First-principles data

Formula  Symmetry  Case  Theory  Remark  Result  observed
KCuC2  C2/m, no. 12  -  r²SCAN  -  lattice constant a 6.025 angstrom; cell length b 6.025 angstrom; unit cell dimension c 4.906 angstrom; crystallographic density Dx 2.362 g/cm^3; mean nearest-neighbour distance 1.849 angstrom; Cu–neighbour distance averaged over the 2 closest atoms 1.830 angstrom  -
Al4As3Sb  Pmm2, no. 25  at 6 gigapascals  r²SCAN  -  lattice constant a 4.003 angstrom; cell length b 8.018 angstrom; unit cell dimension c 5.653 angstrom; crystallographic density Dx 4.159 g/cm^3; mean nearest-neighbour distance 2.428 angstrom; distance from antimony to the closest atom in its first coordination shell 2.563 angstrom  -
YScGaN3  P3m1, no. 156  ε_[1-100] = +1%, uniaxial  r²SCAN  -  lattice constant a 3.268 angstrom; unit cell dimension c 7.747 angstrom; crystallographic density Dx 5.738 g/cm^3; mean nearest-neighbour distance 2.240 angstrom; distance from nitrogen to the closest atom in its first coordination shell 2.184 angstrom; first-shell N bond distance (max.) 2.372 angstrom  -
BaCaZnBi2  Cmc21  -  r²SCAN  -  lattice constant a 4.770 angstrom; cell length b 18.60 angstrom; unit cell dimension c 7.521 angstrom; crystallographic density Dx 6.575 g/cm^3; mean nearest-neighbour distance 3.063 angstrom; Bi–neighbour distance averaged over the 2 closest atoms 2.867 angstrom  -
Ag2CdSnSe4  I-42m  +3% biaxial strain in the (110) plane  r²SCAN  -  lattice constant a 6.014 angstrom; unit cell dimension c 12.80 angstrom; crystallographic density Dx 5.482 g/cm^3; mean nearest-neighbour distance 2.616 angstrom; distance from cadmium to the closest atom in its first coordination shell 2.680 angstrom; first-shell Cd bond distance (max.) 2.726 angstrom  unstrained Ag2CdSnSe4 (orthorhombic, Cmc21): density 5.821 g/cm³ (X-ray density)
GeC2O4  C2/c, no. 15  -  r2SCAN+rVV10  doubtful  lattice constant a 10.29 angstrom; cell length b 5.173 angstrom; unit cell dimension c 8.308 angstrom  -
MgVO3  Cmcm  -  HSE  -  lattice constant a 5.257 angstrom; cell length b 10.08 angstrom; unit cell dimension c 5.217 angstrom; crystallographic density Dx 2.962 g/cm^3; mean nearest-neighbour distance 1.817 angstrom; distance from vanadium to the closest atom in its first coordination shell 1.633 angstrom  -
GaAl3N4  P-43m, no. 215  at 20 gigapascals  r²SCAN  -  lattice constant a 4.283 angstrom; crystallographic density Dx 4.369 g/cm^3; mean nearest-neighbour distance 1.848 angstrom; distance from nitrogen to the closest atom in its first coordination shell 1.840 angstrom; first-shell N bond distance (max.) 1.899 angstrom; relative volume change -7.823 %  -
silver indium disulfide (AgInS2)  Pmn21, no. 31  -  r²SCAN  -  lattice constant a 4.139 angstrom; cell length b 8.314 angstrom; unit cell dimension c 5.802 angstrom; crystallographic density Dx 4.770 g/cm^3; mean nearest-neighbour distance 2.450 angstrom; S–neighbour distance averaged over the 4 closest atoms 2.534 angstrom  AgInS2 (chalcopyrite, I-42d): density 5 g/cm³ (X-ray)
Ca2AuN  R-3m, no. 166  -  r²SCAN  -  lattice constant a 3.643 angstrom; unit cell dimension c 21.17 angstrom; crystallographic density Dx 5.960 g/cm^3; mean nearest-neighbour distance 2.608 angstrom  -
indium thiobromide (InSBr)  P3m1, no. 156  -  r2SCAN+D3(BJ)  -  lattice constant a 3.838 angstrom; unit cell dimension c 6.159 angstrom; crystallographic density Dx 4.793 g/cm^3; mean nearest-neighbour distance 2.638 angstrom  -
Zr4PdHg  P4/mmm  -  r²SCAN  -  lattice constant a 3.335 angstrom; unit cell dimension c 11.45 angstrom; crystallographic density Dx 8.765 g/cm^3; mean nearest-neighbour distance 2.989 angstrom  -